Computed values

compound & space group & system & theory & remark & result \\
\hline
aluminum dangling bond with three N neighbours plus an added O atom, near the interface of Si$_3$N$_4$ grown on the polar faces of Al$_{0.25}$Ga$_{0.75}$N & - & 0.7 Å deep in Al$_{0.25}$Ga$_{0.75}$N, measured from interface 1, its cation face (0001) adjoining Si$_3$N$_4$ & HSE06 hybrid DFT & one site in one model; the site was built around H, so may be tight; a lower structure may be missing; the passivant also bonds to other atoms; the defect moves or rebonds away from this site; not checked against measurements & passivation energy ΔE$_{pass}$ w.r.t. molecular O$_2$ at E$_F$ − E$_{VBM}$ = E$_g$/2 in Al$_{0.25}$Ga$_{0.75}$N (< 0 if exothermic) -4.60 eV; passivation reaction energy (negative if exothermic) from H2O, releasing H2 (Fermi level at mid-gap of Al0.25Ga0.75N) -1.98 eV \\
beryllium in place of an copper atom in amorphous Cu$_{50}$Ta$_{50}$ & - & mean value over the sites sampled & PBEsol on r²SCAN geometries & not checked against measurements; a learned potential made the glass; only 2 sites gave a value & energy of substitution with Be and Cu chemical potentials taken from the bulk elements -0.14 eV \\
cubic Y2O3 & Ia-3 & Cu on Y's site, charge 0, spin 1, on the Y site with 6 O at a mean 2.28 Å, about S6 symmetry, nucleus: Y with 6 O at 2.24 to 2.33 Å, 3.97 Å from the atom with the most spin, mean of 6 alike & DD-PBE0 on HSE06 geometries & hardly checked against measurements for such a metal; the isotropic part lacks core polarization & ⁸⁹Y isotropic hyperfine coupling constant -1.12 MHz; anisotropic ⁸⁹Y hyperfine parameter b (A∥ = a + 2b) -0.38 MHz \\
amorphous 2:1:3 indium-gallium-zinc oxide & - & Zn atom (bonded to 5 O; 3.43 Å from the defect) at an O vacancy holding one H (charge +1; as H on metal; the missing O was bonded to 1 In, 1 Ga and 2 Zn; nearest metals Zn at 1.8 Å, Zn at 1.9 Å, In at 2.2 Å, Ga at 2.3 Å and Zn at 3.4 Å) & r2SCAN meta-GGA & such values missed their lab check; a learned potential made the glass & ⁶⁷Zn quadrupole coupling C_Q (eQV_zz/h) 25.6 MHz; electric field gradient asymmetry parameter 0.30 \\
monoclinic ZrO$_2$ & P2$_1$/c & F–Al complex (F$_{\mathrm{O}}$–Al$_{\mathrm{Zr}}$), charge +1, spin 1/2, on the O site with 3 Zr at a mean 2.09 Å, about C1 symmetry, nucleus: O with 1 Al at 1.93 Å and 3 Zr at 2.24 to 2.77 Å, 2.38 Å from the atom with the most spin & DD-PBE0 on HSE06 geometries & a lower, rearranged state exists & ¹⁷O A$_{iso}$ -32.5 MHz; axial component of the ¹⁷O hyperfine tensor, (A∥ − A$_{iso}$)/2 -34.2 MHz; nuclear quadrupole coupling constant of ¹⁷O -3.45 MHz; integrated spin magnetization in the atom's Voronoi volume 0.211 electrons \\
Cl-covered Si(111) at 5.2 Cl atoms/nm², starting from the clean (2×2) reconstruction with adatoms and rest atoms & - & removal of one surface atom as SiCl2(g), simulation cell with a 1.53 nm² cross-section parallel to the surface & r²SCAN+rVV10 & not checked against measurements; a rebuilt layer, which a real surface needn't reach; an upper bound & lowest removal energy found among the sites, with any ligands supplied by the surface 3.60 eV \\
tetragonal (P42/nmc) HfO2 with Al on 6.25% of the cation sites and W on 3.12% of the cation sites & - & stress-free, one quasi-random Hf29Al2WO64 cell & r2SCAN meta-GGA & not checked against measurements; the tetragonal cell is distorted, and is tetragonal only on average & average ion-clamped dielectric constant ε$_∞$ 4.63 \\
Al3 As4 In1 & P$\bar{4}$3m & substitutional Cr on the Al site, ordered phase of the alloy & HSE06 hybrid DFT & less sure for a partly filled d or f shell; this method missed its lab check & (0/−) defect level above the top of the valence band 0.95 eV; (0/−) defect level below the bottom of the conduction band 1.20 eV \\
diffusion of the pair of substitutional Cl and a vacancy on Al sites along the coincidence interface of Al-terminated θ-CuAl2(001) with O-terminated α-quartz SiO2(0001) & - & coincidence-site match of 3:5 surface cells, θ = 15°, SiO$_2$ strain 3.5%, -0.4% & r2SCAN meta-GGA & this method missed its lab check; an idealized interface & point-defect segregation energy from bulk CuAl$_2$ (negative if exothermic) -3.51 eV \\
hexagonal La$_2$O$_3$ & - & Hf–F complex (Hf$_{\mathrm{La}}$–F$_{\mathrm{O}}$), charge -1, spin 1/2, on the O site with 6 La at a mean 2.73 Å, about C1 symmetry, nucleus: La with 7 O at 2.32 to 2.79 Å, 6.68 Å from the atom with the most spin & HSE06 hybrid DFT & the cell is far too small for this state & integrated spin magnetization in the atom's Voronoi volume 0.004 electrons; d-projected spin magnetization within the atom's PAW sphere 0.002 electrons; f component of the site's PAW-sphere spin magnetisation 0.002 electrons \\
reaction 1/2 [ScCl3]2(g) + 4 SiH4(g) → ScSi(s) + 3 SiH3Cl(g) + 7/2 H2(g) & - & - & RPBE//rev-vdW-DF2 & this method missed its lab check, putting depositions too far uphill & ΔE$_{rxn}$ (electronic) 1.51 eV; ΔG$_{rxn}$ (200 °C, each gas at 1 bar) 0.43 eV; ΔG$_{rxn}$ (300 °C, each gas at 1 bar) 0.22 eV; ΔG$_{rxn}$ (400 °C, each gas at 1 bar) 0.00 eV \\
(Na, Ga)-codoped w-ZnO with Na on 8.33% and Ga on 8.33% of cation sites & - & zero stress, one Zn$_{40}$Na$_4$Ga$_4$O$_{48}$ SQS supercell, coherent switching path through the planar layered-hexagonal structure & r²SCAN+rVV10 & - & V$_{TS}$ per cation 22.77 Å^3; transition-state c/a ratio 1.321; calculated energy gap (at the transition state) 1.27 eV \\
low quartz (SiO$_2$) & - & Zr–Ge complex (Zr$_{\mathrm{Si}}$–Ge$_{\mathrm{Si}}$), net magnetization 0 μB (q = 0), 1 μB (q = -1) & r2SCAN meta-GGA & the same atoms are lower as another defect; the pair isn't bound at some charges & configuration coordinate displacement ΔQ for the 0/-1 transition 8.88 amu^½ Å; largest atom displacement on changing charge state, 0/-1 0.79 Å \\
surface reaction Al(CH$_3$)$_2$Cl_ad → Al(CH$_3$)$_2$_ad + Cl_ad on Al-terminated RuAl(100) in the presence of 16.7 coadsorbed O per nm² & - & 1.07 nm² of surface per periodic cell & harmonic transition-state theory on optB88-vdW//rev-vdW-DF2 & the same calculation in rev-vdW-DF2 missed its lab check on clean surfaces' barriers; the layer has a lower arrangement that the search missed; the surface itself rearranges; counts from the reactant's rearranged layer; any barrier to entering the layer is left out; may be too fast, as any rise to the separated fragments isn't counted & log10 of the probability of reaction per impinging gas molecule at 300 °C, provided the layer does not block it 0.0 \\
B2 Nb1 & P6/mmm & added Mn atom, on a B site, having kicked out the B atom & r2SCAN meta-GGA & - & magnetic moment on the Mn atom 0 μB; Ω$_{rel}$ 17.7 Å^3; closest Mn-B contact 1.92 Å \\
amorphous oxide of Ga and Zn in the atomic ratio 2:1 & - & O atom (bonded to 2 Ga and 1 Zn; 2.87 Å from the defect) at an O vacancy holding two H (charge +2; as one H on metal and a hydroxyl; the missing O was bonded to 2 Ga and 1 Zn; nearest metals Ga at 1.7 Å, Zn at 2.0 Å, Ga at 2.5 Å, Zn at 2.9 Å and Ga at 3.1 Å) & LAK on r²SCAN geometries & such values missed their lab check; a learned potential made the glass; includes a lasting rearrangement of the glass & C_Q(¹⁷O) 4.28 MHz \\
Si2 W1 & I4/mmm & freestanding 1.14 nm (110) film, 5-atomic-layer slab, ordered O adsorption on the top side at 5.6 × 10¹⁴ atoms/cm², conduction along [1$\bar{1}$$\bar{1}$] at 300 K, site-projected within atomic spheres & r2SCAN meta-GGA & - & G$_{ads}$/G$_{total}$ (ballistic, adsorbed O) 1.6 %; relative contribution of atomic layer 1 from the top (tungsten and silicon) to the ballistic conductance 21.5 %; relative contribution of atomic layer 2 from the top (tungsten and silicon) to the ballistic conductance 14.6 %; relative contribution of atomic layer 3 from the top (tungsten and silicon) to the ballistic conductance 12.1 %; relative contribution of atomic layer 4 from the top (tungsten and silicon) to the ballistic conductance 11.6 %; relative contribution of atomic layer 5 from the top (tungsten and silicon) to the ballistic conductance 38.5 % \\
Al1 Rh1 & Pm$\bar{3}$m & vacancy-mediated Ni diffusion, on the Al sublattice, in a pair with one Al vacancy & r2SCAN meta-GGA & not checked against measurements & binding energy of the solute–vacancy pair (positive values mean binding) -0.15 eV \\
amorphous oxide of In and Ga in the atomic ratio 1:1 & - & In atom (bonded to 4 O; to 5 O without the defect; 3.70 Å from the defect) at an O vacancy (charge 0; the missing O was bonded to 1 In and 2 Ga; nearest metals In at 1.3 Å, Ga at 1.6 Å, In at 3.5 Å, Ga at 3.5 Å and Ga at 3.5 Å) & r2SCAN meta-GGA & such values missed their lab check, which had only other elements; a learned potential made the glass; includes a lasting rearrangement of the glass & ¹¹⁵In quadrupolar coupling constant C_Q 259 MHz; electric field gradient asymmetry parameter 0.78 \\
an adatom of Sc on free-standing monolayer 2H-MoSe2 & - & - & r²SCAN+rVV10 & the same atoms are lower as another defect; such values missed their lab check & (+/0) defect level above the top of the valence band 1.04 eV; (+/0) defect level below the bottom of the conduction band 0.53 eV; (+1/0) transition level referenced to vacuum -4.54 eV; (0/−) defect level above the top of the valence band 1.74 eV; (0/−) defect level below the bottom of the conduction band -0.17 eV; (0/-1) transition level referenced to vacuum -3.84 eV \\
hafnon (HfSiO$_4$) & - & substitutional Co on the Hf site, charge -3, spin 1, about C2v symmetry, nucleus: Co with 6 O at 2.15 to 2.28 Å, part of the defect and with the most spin & HSE06 hybrid DFT & transition-metal guests' couplings missed their lab check; the orbital term is left out, and may be large & ⁵⁹Co principal hyperfine coupling constant (smallest in magnitude) -164 MHz; ⁵⁹Co principal A value (middle by magnitude) -200 MHz; largest-magnitude principal value of the ⁵⁹Co hyperfine tensor -230 MHz; core contribution to the ⁵⁹Co Fermi-contact hyperfine constant -244 MHz \\
alpha-Al2O3 & R-3c & F on O's site next to a vacancy of O, net spin 1 μB at charge 0 and 0 μB at charge -1 & HSE06 hybrid DFT & such values missed their lab check & PL band width W(0 K) for hole capture by the -1 state 0.73 eV \\
Si(CH3)2(ads) → SiCH3(ads) + CH3(ads) on Al/Cu-terminated θ CuAl2(101) & - & - & harmonic transition-state theory on r²SCAN+rVV10//rev-vdW-DF2 & the same calculation in rev-vdW-DF2 missed its lab check on barriers & log10 of the forward rate coefficient in s⁻¹ at 200 °C -0.9; log10 of the forward rate coefficient in s⁻¹ at 300 °C 1.4; log10 of the forward rate coefficient in s⁻¹ at 400 °C 2.9; base-10 logarithm of the per-site reverse rate constant in s⁻¹ at 300 °C and unit coverages 2.1 \\
third transition state in the aqueous cleavage of the Si-O bond of Si(C6H5)(OH)2-OSiH3 (a cluster model of a low-k film or a silane's monolayer) by HF2⁻ & - & 3 further explicit waters, etchant at 1 mol/L, associative path; at this point: Si-O breaks & ωB97M-V/SMD//B3LYP-D4 & - & Si(central)–O(leaving) Wiberg index 0.19; IAO partial charge of the central Si 1.84 e; leaving-oxygen IAO charge -0.89 e \\
c-BAs & - & substitutional Mo on the B site, neutral charge state with 1 unpaired electron & HSE06 (partly with r²SCAN force constants) + T-matrix and Boltzmann transport & the same calculation in r2SCAN missed its lab check; leaves out scattering by the defect's spin or reorientation; rough, as its electronic state depends on the k-points & defect density required to reduce the lattice thermal conductivity by 10% at 300 K 3.6e+17 cm^-3; defect density required to reduce the lattice thermal conductivity by 50% at 300 K 3.9e+18 cm^-3 \\
rutile TiO2 with 1 Bi for Ti and 1 interstitial H in 16 formula units & - & lowest arrangement found, stress-free, space group P1, the ideal rutile cell's axes a ≤ b & DFT-LDA & not checked against measurements; the rutile cell can't hold a distortion that may lower it & unit-cell dimension a 4.546 Å; b lattice parameter 4.648 Å; c-axis lattice constant 2.966 Å; formula-unit volume 31.33 Å^3; largest deviation of α, β or γ from 90° 0.8 deg \\
Ge(100)-(2×1), with one OH and one H on each dimer, and every OH on the same side of the row & - & O atom (in O2; bonded to O, and to Ge of the surface; one of 2 alike) of reacted O3 (split into O (on Ge) and O2 (on Ge)), coverage 0.78 per nm² & HSE06 ΔSCF on r²SCAN+rVV10 geometries & other products may be lower; less sure, as electrons probably drifted into a level that the hole pulls down & O 1s core ionization energy (relative to the vacuum level of the surface with no adsorbate, calibrated using one experimental peak) 536.28 eV \\
pristine monoclinic HfO$_2$($\bar{1}$11) & - & etch step *HfCl + HCl(g) → *HfCl-Cl + H (on 1 O), where Cl is shared with Hf (HCl splitting its H-Cl bond; once the site has reacted with 1 HCl), simulation cell with a 1.31 nm² cross-section parallel to the surface & rev-vdW-DF2//r²SCAN+rVV10 & not checked against measurements; a higher saddle may lie on the way; a lower path may exist; other bonds change too; the product isn't quite the equation's; the saddle covers only a later part of the step; the saddle covers only part of the step & reverse activation energy 0.28 eV \\
the reaction SiH2Cl2* → SiH2Cl* + Cl* on Si-terminated NbSi2(10-12) precovered with 6.5 Br per nm² & - & 1.53 nm² cell & harmonic transition-state theory on optB88-vdW//rev-vdW-DF2 & the same calculation in rev-vdW-DF2 missed its lab check on clean surfaces' barriers; the surface itself rearranges; an adsorbed state may be short-lived; the layer rearranges into a higher form than its reference, and a lower one may exist; only an estimate, as no saddle converged & log10 of the forward rate coefficient in s⁻¹ at 200 °C -3.7; log10 of the forward rate coefficient in s⁻¹ at 300 °C -1.2; log10 of the forward rate coefficient in s⁻¹ at 400 °C 0.6 \\
amorphous InGaZnO4 of low density (5.53 g/cm³) & - & O atom (neighbours Ga at 1.77 Å (which has 3 O), In at 2.18 Å (5 O), In at 2.21 Å (5 O); 2.66 Å from the defect) at an O vacancy (charge +2; the missing O was bonded to 1 In, 1 Ga and 2 Zn; nearest metals Ga at 2.4 Å, In at 2.5 Å, Zn at 2.5 Å, Zn at 2.8 Å and Ga at 3.2 Å) & r²SCAN with a full core hole & such values missed their lab check; a learned potential made the glass & O K-edge onset energy relative to that of the same atom in the defect-free cell -0.71 eV; centre-of-gravity shift of the O K-edge absorption spectrum with respect to the same atom in the defect-free cell -0.18 eV \\
an antiparallel bilayer of MgBr2 on GaSe midway between AbbA BaC and AbbA CbA stacking & - & sites lettered from the bottom, anions in capitals, strained to a common lattice & rev-vdW-DF2 & not checked against measurements & potential step (top vacuum minus bottom vacuum) 105.5 mV \\
amorphous In-Ga-Zn oxide (In:Ga:Zn = 1:3:6) & - & O atom (bonded to 1 In, 2 Ga and 1 Zn; 3.32 Å from the defect) at an O vacancy (charge 0; the missing O was bonded to 2 Ga and 2 Zn; nearest metals Ga at 1.5 Å, Zn at 1.6 Å, Zn at 2.3 Å, Ga at 2.7 Å and Ga at 3.5 Å) & r2SCAN meta-GGA & not checked against measurements; a learned potential made the glass; with the core hole its sign may differ & initial-state ΔBE(O 1s) vs. the O mean in the defect-free film 0.85 eV; initial-state ΔBE(O 1s) vs. the same atom without the defect -0.05 eV \\